crystal & space group & case & theory & remark & ⁹¹Zr dipolar hyperfine term T (A∥ = a_iso + 2T) [MHz] \\
\hline
monoclinic ZrO2 & P2_1/c, no. 14 & interstitial nitrogen (N_i), charge +2, spin 1/2, about C1 symmetry, nucleus: Zr with 7 O at 2.03 to 2.28 Å, 2.96 Å from the atom with the most spin & r2SCAN on HSE06 geometries & the isotropic part lacks core polarization; in a test radical the isotropic part was over 25% off the all-electron value & -1.94 \\